Simulation summary

r2SCAN run on NbIrNiZn in I-4m2 finished: density = 12.21 g/cm³, average distance from each atom to its closest neighbor = 2.674 Å, cell parameter a = 3.900 Å, unit-cell edge length c = 7.317 Å, avg. NN distance at the Nb site (12 neighbors) = 2.702 Å
PBEsol run on PtRhAl2 in I4/mmm finished: density = 10.66 g/cm³, average distance from each atom to its closest neighbor = 2.627 Å, cell parameter a = 4.041 Å, unit-cell edge length c = 6.712 Å, avg. NN distance at the Rh site (8 neighbors) = 2.627 Å